Computed values

1. Ag2AuF8 [C2/m]: r²SCAN magnetic moment per atom 0.00 μB per atom